Calculated properties

DFT (LDA) predicts that RhCo4 [I4/mmm, no. 139] (remark: doubtful: it includes the strain energy of another functional's geometry) has a formation energy from the elements of 0.08 eV/atom.
DFT (LDA) gives a neutral Zn vacancy (next to 4 Te) in CdZn3S2Te2 [P3m1] (32-atom cell, from the pure elements) (remark: doubtful) a defect formation enthalpy ΔH_f of 1.71 eV.
SevenNet-0 (machine-learned potential) gives HfZr2PtAu2Al3 [Amm2, no. 38] a G_VRH of 20.47 GPa, a Young's modulus E in the Hill approximation of 58.38 GPa and an isotropic Poisson ratio (VRH) of 0.426.
DFT-r2SCAN predicts that the (100) surface of Hf6CN5 [C2/m] (13.5 Å film) has a calculated band-gap energy of 0.00 eV.
DFT (LDA) predicts that SrPdGa2 (11-20) [R-3m, no. 166] (6.5-Å-thick slab) has a work function Φ of 3.50 eV.
DFT-HSE06 predicts that Fr2KAlCl6 (110) [Fm-3m, no. 225] (11.2-Å-thick slab) has a calculated band-gap energy of 5.14 eV.
SOGGA gives Ti6MoCu (100) [I4/mmm, no. 139] (4.3-Å-thick slab) a density of electronic states g(E) within roughly 0.2 eV on either side of the Fermi level of 1.405 states/eV per atom.
r2SCAN+rVV10 predicts that a neutral Ru-site vacancy in RuRhCo [I4mm, no. 107] (27-atom cell, chemical potentials of the pure elements) (remark: doubtful: it includes the strain energy of another functional's geometry) has a defect formation enthalpy ΔH_f of 1.83 eV.
DFT-r2SCAN gives neutral interstitial H in ordered Rb0.5K1.5NaAs [P3m1, no. 156] (supercell size: 32 atoms) a largest host-atom relaxation distance of 0.456 Å.
DFT (LDA) gives a neutral Ga vacancy (site 3 of 3) in Ga5AlN5As [P3] (36-atom cell, from the pure elements) (remark: doubtful: it includes the strain energy of another functional's geometry) a defect formation enthalpy ΔH_f of 7.01 eV.
DFT-PBEsol predicts that ordered K0.5Na0.5TlO (010) [Cm, no. 8] (7.1-Å-thick slab) has a CBM depth below vacuum of 2.32 eV.
DFT-HSE06 predicts that Tl2MnGeCl6 [R-3, no. 148] (remark: not the ground state) has a direction-averaged hole mass m_h (harmonic mean) of 0.490 m₀ and a maximum atom-resolved spin moment of 4.544 μB.
DFT-r2SCAN gives Ti4SiC2As (11-20) [P-6m2, no. 187] (4.6-Å-thick slab) a surface formation energy of 2.26 J m⁻².
DFT-HSE06 predicts that a neutral N-site vacancy (site 1 of 6) in InAl2B3N6 [Cm, no. 8] (supercell size: 36 atoms) has a calculated largest gap near E_F of 0.946 eV, a calculated electronic gap between occupied and empty levels of 0.946 eV, a total spin moment per cell of 1 μB and a maximum atom-resolved spin moment of 0.099 μB.
DFT-HSE06 predicts that RhZn2Ga (0001) [P63/mmc, no. 194] (15.8-Å-thick slab) (remark: doubtful: it includes the strain energy of another functional's geometry) has a surface formation energy of 1.15 J m⁻².
DFT-PBEsol predicts that a (11-20) slab of sodium titanium disulfide (~10 Å thick, outermost Na replaced by Li) has a nearest-neighbor distance averaged over all atoms of 2.446 Å, a thickness d from the bottommost to the topmost atom of 8.945 Å and a distance from a substituted site to the nearest host atom in the film of 2.484 Å.
PBEsol+SOC predicts that RhCo2Ni2Al5 (101) [P4/mmm, no. 123] (5.6-Å-thick slab) has a surface formation energy of 2.67 J m⁻².
TM predicts that a neutral I-site vacancy in H6CdI2C2N2O2 [P-1, no. 2] (supercell size: 30 atoms) has a total spin moment per cell of 1 μB and a maximum atom-resolved spin moment of 0.286 μB.
DFT (LDA) predicts that the (110) surface of Co2AgAl3 [P4/mmm] (6.0 Å film) has a work function Φ of 4.89 eV.
DFT-PBEsol predicts that Fe6Ga2Al [C2/m, no. 12] has a density of electronic states g(E) within roughly 0.4 eV on either side of the Fermi level of 0.698 states/eV per atom, an electron spin polarization in an energy window around E_F of -25.80 % and a maximum atom-resolved spin moment of 2.297 μB.
DFT-r2SCAN gives Sb substituting for Fe in FeB [Cmcm] (1 in 12) a density of electronic states g(E) within roughly 0.4 eV on either side of the Fermi level of 0.515 states/eV per atom, an electron spin polarization in an energy window around E_F of -39.05 %, a total spin moment per cell of 19.45 μB and a maximum atom-resolved spin moment of 2.208 μB.
DFT-PBEsol predicts that a neutral Ag-site vacancy (site 3 of 7) in ordered Ag7Sn0.5Ge0.5 [Amm2, no. 38] (supercell size: 32 atoms) has a density of electronic states g(E) within roughly 0.4 eV on either side of the Fermi level of 0.291 states/eV per atom.
DFT-PBEsol gives Be2Nd2SiO7 [P-421m] a calculated band-gap energy of 0.16 eV.
PET-MAD-S 1.6 (machine-learned potential) gives Mg substituting for Ag in CaAu10Ag2 [P-1] (1 in 4) a ΔE_sub of -1.35 eV.